Calculations on a sheet of 1T-SnSe2 in P-3m1 (3 layers) with PBE+D3(BJ) yield an electron affinity (EA) of 5.26 eV. Experiment gives SnSe2 (P-3m1) an electron affinity of 5.18 eV (n-type).